Computed values

Ba2Sr3Cl9 (space group C2)
functional: r2SCAN+rVV10
V/N: 31.4 Å^3/atom

Rb2Cd2O3 (space group P2_1/c)
functional: r2SCAN+rVV10
V/N: 19.1 Å^3/atom

CsCuMgSe2 (space group I-4m2)
functional: PBE
V/N: 27.1 Å^3/atom

BeAl2C2 (space group R-3m)
functional: r²SCAN
V/N: 10.1 Å^3/atom